Calculated properties

[LDA] Ca2RbCsAsSb (P4mm) (remark: doubtful: it includes the strain energy of another functional's geometry): energy of mixing from Cs2Ca2AsSb and Rb2Ca2AsSb in the P4mm structure = 2.952 meV/atom